Calculated properties

Within AMSET without the carriers' screening of phonons (r²SCAN's bands fitted to HSE06's, with spin-orbit coupling), HgCd3Se4 in P-43m is found to have a share of polar phonons in the pure crystal's scattering of electrons at 600 K of 97 %, a ratio of the best axis's peak power factor with electrons at 600 K by AMSET to the worst axis's at that doping of 1.0, a peak power factor with electrons at 600 K by AMSET along the best axis of 3.2 μW/(cm K²), a conductivity with 10¹⁹ electrons per cm³ at 600 K by AMSET of 230 S/cm and a mobility with 10¹⁹ electrons per cm³ at 600 K by AMSET of 144 cm²/(V s).
trigonal Ba1 Cu2 Ge1 S4 in P3121, No. 152 was studied in AMSET without the carriers' screening of phonons (r²SCAN's bands fitted to HSE06's, with spin-orbit coupling), where its share of polar phonons in the pure crystal's scattering of electrons at 600 K equals 95 %, its ratio of the best axis's peak power factor with electrons at 600 K by AMSET to the worst axis's at that doping equals 1.1, its peak power factor with electrons at 600 K by AMSET along the best axis equals 8.6 μW/(cm K²), its conductivity with 10¹⁹ electrons per cm³ at 600 K by AMSET equals 38 S/cm and its mobility with 10¹⁹ electrons per cm³ at 600 K by AMSET equals 24 cm²/(V s).
Within AMSET without the carriers' screening of phonons (r²SCAN's bands fitted to HSE06's, with spin-orbit coupling), orthorhombic Br2 Na1 O4 Sb3 in Amm2, No. 38 is found to have a share of polar phonons in the pure crystal's scattering of electrons at 600 K of 96 %, a ratio of the best axis's peak power factor with electrons at 600 K by AMSET to the worst axis's at that doping of 59.4, a peak power factor with electrons at 600 K by AMSET along the best axis of 4.1 μW/(cm K²), a conductivity with 10¹⁹ electrons per cm³ at 600 K by AMSET of 10 S/cm and a mobility with 10¹⁹ electrons per cm³ at 600 K by AMSET of 6 cm²/(V s).
Within AMSET without the carriers' screening of phonons (r²SCAN's bands fitted to HSE06's, with spin-orbit coupling), orthorhombic Be1 Cd1 Se2 in Pna21, No. 33 is found to have a share of polar phonons in the pure crystal's scattering of electrons at 600 K of 97 %, a ratio of the best axis's peak power factor with electrons at 600 K by AMSET to the worst axis's at that doping of 1.5, a peak power factor with electrons at 600 K by AMSET along the best axis of 4.2 μW/(cm K²), a conductivity with 10¹⁹ electrons per cm³ at 600 K by AMSET of 97 S/cm and a mobility with 10¹⁹ electrons per cm³ at 600 K by AMSET of 60 cm²/(V s).
zinc-blende BePo in F-43m was studied in AMSET without the carriers' screening of phonons (r²SCAN's bands fitted to HSE06's, with spin-orbit coupling), where its share of polar phonons in the pure crystal's scattering of electrons at 600 K equals 74 %, its ratio of the best axis's peak power factor with electrons at 600 K by AMSET to the worst axis's at that doping equals 1.0, its peak power factor with electrons at 600 K by AMSET along the best axis equals 36.7 μW/(cm K²), its conductivity with 10¹⁹ electrons per cm³ at 600 K by AMSET equals 135 S/cm and its mobility with 10¹⁹ electrons per cm³ at 600 K by AMSET equals 84 cm²/(V s).
tetragonal ordered Hg0.5Cd0.5Te in P-4m2, No. 115 was studied in AMSET without the carriers' screening of phonons (r²SCAN's bands fitted to HSE06's, with spin-orbit coupling), where its share of polar phonons in the pure crystal's scattering of electrons at 600 K equals 97 %, its ratio of the best axis's peak power factor with electrons at 600 K by AMSET to the worst axis's at that doping equals 1.0, its peak power factor with electrons at 600 K by AMSET along the best axis equals 3.6 μW/(cm K²), its conductivity with 10¹⁹ electrons per cm³ at 600 K by AMSET equals 460 S/cm and its mobility with 10¹⁹ electrons per cm³ at 600 K by AMSET equals 287 cm²/(V s).
Within AMSET without the carriers' screening of phonons (r²SCAN's bands fitted to HSE06's, with spin-orbit coupling), monoclinic Cd2 Hg1 S3 in Cc, No. 9 is found to have a share of polar phonons in the pure crystal's scattering of electrons at 600 K of 95 %, a ratio of the best axis's peak power factor with electrons at 600 K by AMSET to the worst axis's at that doping of 1.0, a peak power factor with electrons at 600 K by AMSET along the best axis of 3.1 μW/(cm K²), a conductivity with 10¹⁹ electrons per cm³ at 600 K by AMSET of 117 S/cm and a mobility with 10¹⁹ electrons per cm³ at 600 K by AMSET of 73 cm²/(V s).
orthorhombic ordered Mg0.5Zn0.5Se in Pmn21, No. 31 was studied in AMSET without the carriers' screening of phonons (r²SCAN's bands fitted to HSE06's, with spin-orbit coupling), where its share of polar phonons in the pure crystal's scattering of electrons at 600 K equals 97 %, its ratio of the best axis's peak power factor with electrons at 600 K by AMSET to the worst axis's at that doping equals 1.1, its peak power factor with electrons at 600 K by AMSET along the best axis equals 3.6 μW/(cm K²), its conductivity with 10¹⁹ electrons per cm³ at 600 K by AMSET equals 103 S/cm and its mobility with 10¹⁹ electrons per cm³ at 600 K by AMSET equals 65 cm²/(V s).